Aluminum substituting for titanium (Al_{Ti}) in rutile (O₂Ti) (charge 0, spin 1/2, about C1 symmetry, nucleus: O with 1 Al at 1.95 Å and 2 Ti at 2.16 to 2.17 Å, with the most spin) was studied in r²SCAN on HSE06 geometries (remark: in a test radical the isotropic part was over 25% off the all-electron value), where its ¹⁷O A_iso equals -97.5 MHz and its ¹⁷O anisotropic hfi parameter (A∥ − a)/2 equals -118 MHz.
gaseous Sb(OEt) (name: ethoxoantimony) was studied in ωB97M-V//ωB97X-D3(BJ) (remark: not checked against measurements), where its vertical ionization energy equals 7.75 eV, its adiabatic ionization potential equals 7.55 eV, its EA_vert equals 1.05 eV, its EA (adiabatic) equals 1.18 eV and its first VDE of the corresponding monoanion equals 1.24 eV.
Within DFT-r2SCAN, Cl at the Σ13(510)[001] symmetric tilt GB in bcc Mo (segregant areal density 1.32 nm^-2) (remark: this method missed its lab check) is found to have a segregation energy at the most stable site, relative to the most stable site in bulk Mo (negative = bound) of -2.56 eV.
Within r²SCAN+rVV10, the initially clean α-MoO₃(010) surface with 1.5 O atoms per nm² each replaced by 2 F (in-plane supercell area: 1.29 nm2) (remark: the slab may be too thin) is found to have a change in vacuum level on surface modification, aligned to the potential in the slab interior of -0.08 eV.
Within r²SCAN+rVV10, the etch step (*N)2Si(OH)2 + H2O(g) → (*N)Si(OH)3 + *NH (H2O breaking the Si-N back bond; once the site has reacted with 1 H2O) on a-Si₃N₄ surface model with 4.3 NH₂ sites and 4.3 NH sites per nm² (Si site with initial bond lengths Si-O 1.63, 1.66 Å and Si-N 1.75, 1.79 Å, breaking the 1.75 Å bond, 1.16 nm² cell) (remark: one patch of a glass that a learned potential made; one site of one small amorphous model; the surface is metastable, as it has a lower form) is found to have a ΔZPE‡ (relative to the adsorbed state) of -0.08 eV, a transition-state ZPVE relative to that of the separated reactants of 0.03 eV and a zero-point vibrational energy (ZPVE) correction to the pre-reaction adsorption energy of 0.1 eV.
Within r²SCAN on r²SCAN+rVV10 geometries, a C atom (bonded to H, C and S; C-C 1.39 Å, C-S 1.70 Å) of intact adsorbed thiophene on clean α-Al₂O₃(0001) slab (θ = 0.73 nm⁻²) is found to have an atoms-in-molecules (AIM) charge on C in the ground state of -0.36 e, a C Bader charge (core-hole state, incl. hole charge) of -1.29 e and a screening electrons gained by the adsorbate with the core hole (Bader count, which overstates charge transfer) of 0.15.
Within transition-state theory on optB88-vdW//r²SCAN+rVV10, the reaction BuPO3H2 → PC4H10O3* + H* (BuPO3H2 = butylphosphonic acid) on amorphous HfO2 with 6.7 OH per nm² (1.19 nm² cell, gas at 10 Pa) (remark: r2SCAN+rVV10 missed its lab check on sticking probabilities; no saddle was found; one patch of a glass that a learned potential made; the product can fall back, so it assumes a further step that takes 1 s) is found to have a log10 of the net rate per site in s⁻¹ at 150 °C, ignoring competing reactions of 4.3, a log10 of the net rate per site in s⁻¹ at 250 °C, ignoring competing reactions of 4.1, a log10 of the net rate per site in s⁻¹ at 350 °C, ignoring competing reactions of 1.0 and a log10 of the net rate per site in s⁻¹ at 450 °C, ignoring competing reactions of -1.6.
Within r²SCAN+rVV10, tetragonal (P42/nmc) HfO2 with Al on 6.25% of the cation sites, Y on 6.25% of the cation sites and compensating vacancies on 3.12% of the O sites (stress-free, one quasi-random Hf28Al2Y2O62 cell) (remark: the tetragonal cell is distorted, and is tetragonal only on average) is found to have a Bader charge of Al (average) of 2.58 e, a Bader charge of Hf (average) of 2.73 e, a Bader charge of Y (average) of 2.26 e and a Bader charge of O (average) of -1.39 e.
Within scalar-relativistic PBE0, an isolated pair of neutral S and Tl atoms (lowest electronic state found, classical scattering by the repulsive part of the potential, by centre-of-mass energy) (remark: not checked against measurements) is found to have a momentum transfer cross-section σmt at a collision energy of 100 eV of 4.34 Å², a momentum transfer cross-section σmt at a collision energy of 300 eV of 2.69 Å², a momentum transfer cross-section σmt at a collision energy of 1000 eV of 1.46 Å² and a momentum transfer cross-section σmt at a collision energy of 3000 eV of 0.743 Å².
An N atom (in C7H20HfN3; bonded to 2 C and Hf; one of 2 alike) of the adsorbed product of the step O-Hf(NEtMe)3* + MeNH2 → O-Hf(NHMe)(NEtMe)2* + HNEtMe (earlier: Hf(NEtMe)4 binds at O-H and loses NEtMe as HNEtMe) on α-cristobalite SiO2(101) with 4.9 single silanols per nm² (coverage 0.61 per nm²) was studied in r²SCAN+rVV10 (remark: the product may have lower forms), where its min. N-C bond distance equals 1.45 Å, its longest N–C bond length equals 1.46 Å, its r(N-Hf) equals 2.02 Å and its height z (z = 0 at the top heavy atom of the adsorbate-free surface) equals 2.6 Å.
Within LC-ωPBE-D3(BJ)/SMD//B3LYP-D4, the aqueous cleavage of the Si-O bond of Si(OCH3)2(CH2OC(O)(CH2CH2CH3))-OCH3 by acid hydrolysis with H3O⁺ (3 extra explicit H2O, [etchant] = 1 M, associative pathway) (remark: this method missed its lab check; probably too high, as the hydronium must stay beside the bond) is found to have a ΔG(separated reactants → reactant complex) at 25 °C of 22.6 kJ mol⁻¹, a free energy of TS1 (Si–O formation with H transfer) relative to the isolated reactants at 25 °C of 63.8 kJ mol⁻¹, a free-energy difference at 25 °C (first intermediate, an adduct, minus separated reactants) of 59.6 kJ mol⁻¹, a G(INT2, adduct) − G(separated reactants) at 25 °C of 59.1 kJ mol⁻¹, a ΔG(TS2, Si–O cleavage + H transfer) vs. separated reactants at 25 °C of 71.8 kJ mol⁻¹ and a Gibbs free energy of the product complex relative to the separated reactants at 25 °C of 31.9 kJ mol⁻¹.
the gas-phase reaction SiMe3(iPr) → SiMe3 + iPr was studied in CCSD(T)//PBE0-D3(BJ), where its reaction enthalpy for bond cleavage at 298 K equals 356.3 kJ mol⁻¹.
an O vacancy with added H near the interface of amorphous HfO2 on amorphous InGaZnO4 (1.0 Å into the amorphous InGaZnO4 from interface 1) was studied in TASK (remark: one site in one model; shallow levels aren't counted; the passivant doesn't stay bonded at the defect; includes a wider rearrangement of the stack; its depth differs with its charge), where its stable charge state q at EF = EV (amorphous InGaZnO₄) equals 3 e and its equilibrium defect charge in the n-type limit, EF = EC of amorphous InGaZnO₄ equals 1 e.
Within DFT-r2SCAN, Hf2Ge [I4/mcm] (r2SCAN structure) is found to have a vF (Fermi-surface average) of 5.67 ×10⁵ m/s.
Within r²SCAN+rVV10, polar orthorhombic (Pca21) Hf₀.₅Zr₀.₅O₂ with Te on 3.12% of the cation sites (fully relaxed (zero stress), one Zr₁₆Hf₁₅TeO₆₄ SQS realization, single ferroelectric domain, Voigt axes 1 ∥ long lattice vector and 3 ∥ P counted from fluorite) (remark: not checked against measurements) is found to have an e33 of -1.33 C m⁻², an e31 of -1.60 C m⁻², an e32 of -1.51 C m⁻², an e15 of -0.25 C m⁻² and an e24 of 0.67 C m⁻².
gaseous [(LiI)2]⁻ (doublet, rearranged, anion of: lithium iodide dimer) was studied in ωB97X-D3(BJ), where its harmonic vibrational frequency of mode 1 of 6 (ascending order) equals 49 cm^-1, its harmonic vibrational frequency of mode 2 of 6 (ascending order) equals 85 cm^-1, its harmonic vibrational frequency of mode 3 of 6 (ascending order) equals 101 cm^-1, its harmonic vibrational frequency of mode 4 of 6 (ascending order) equals 131 cm^-1, its harmonic vibrational frequency of mode 5 of 6 (ascending order) equals 340 cm^-1 and its harmonic vibrational frequency of mode 6 of 6 (ascending order) equals 566 cm^-1.
Within B2GP-PLYP-D3(BJ)//ωB97X-D3(BJ), the gas-phase dissociative ionization e⁻ + Fe(CO)4(NCMe) → Fe(CO)3(NCMe) + CO⁺ + 2 e⁻ (NCMe: acetonitrile) (remark: not checked against measurements; the double hybrid and the other functionals disagree; spin-contaminated) is found to have a thermodynamic threshold energy at 0 K of 17.19 eV.
A nitrogen self-interstitial (Nᵢ) in GaN (net magnetization 2 μB (q = +1), 1 μB (q = 0)) was studied in HISS (remark: such barriers missed their lab check, and real ones can be far lower), where its classical barrier for electron capture at charge state +1 (configuration-coordinate diagram) equals 0.21 eV, its electron capture barrier from Marcus theory (initial charge state +1) equals 0.12 eV, its height of the crossing point above the initial-state minimum in the configuration coordinate diagram, hole capture at q = 0 equals 0.43 eV and its ΔEb for h⁺ capture (Marcus), initial charge state 0 equals 0.49 eV.
the reaction of adsorbed RuF₂ with adsorbed H to form adsorbed RuF and adsorbed HF on the Al-terminated (100) facet of RuAl was studied in optB88-vdW//rev-vdW-DF2 (remark: this method puts whole depositions too far uphill), where its energy change of the surface reaction, each species adsorbed on its own equals 1.69 eV.
Within ωB97X-D3(BJ), gaseous SiEt3⁻ (singlet, anion of: triethylsilicon) is found to have a distance between the central Si atom and a coordinating C atom of 1.953 Å and a ∠C–Si–C of 98 deg.
the reaction cyclo[CCCHCHCHCH]* → CCHCHCHCHC* on Si-terminated TiSi(210) (axes b < c < a) was studied in harmonic transition-state theory on rev-vdW-DF2 (remark: this method missed its lab check on barriers), where its log10 of the forward rate coefficient in s⁻¹ at 200 °C equals 2.7, its log10 of the forward rate coefficient in s⁻¹ at 300 °C equals 4.5, its log10 of the forward rate coefficient in s⁻¹ at 400 °C equals 5.7 and its log10 kr (s⁻¹) for the reverse reaction at 300 °C equals 4.2.
Within r²SCAN on PBEsol geometries, randomly distributed Nb_Al substitutional defects in Al₃Nb [I4/mmm] (D0_22 phase, defects on 16% of Al sites, or 12.0 per 100 total sites) is found to have a density of states at the Fermi level of 0.37 states/(eV atom).
Within rev-vdW-DF2, a cluster of 5 ruthenium atoms on a bare (10-10)-oriented wurtzite ZnO substrate (most stable cluster geometry obtained, surface reaction not included) (remark: the same calculation in r2SCAN+rVV10 missed its lab check; rests on an intact structure that is metastable against reacting with the surface) is found to have an Eb/n relative to isolated adatoms (positive = attractive) of 2.35 eV, an E_detach (one atom to an isolated adatom) of 3.41 eV and a splitting energy into 3-atom + 2-atom adsorbed clusters of 3.46 eV.
the reaction [WO₃(OH)]⁻ + H₂O₂ ⇌ [WO₂(O₂)(OH)]⁻ + H₂O in aqueous solution (ligand, in any protonation state: peroxide) was studied in ωB97M-V/SMD//B3LYP-D4 with 12 explicit outer waters (remark: not checked against measurements, and ωB97M-V/SMD's mean absolute error on binding constants is 1.8 log units), where its decimal logarithm of the equilibrium constant K at 25 °C equals 3.1 and its standard Gibbs free energy change for the reaction at 25 °C equals -17.5 kJ mol⁻¹.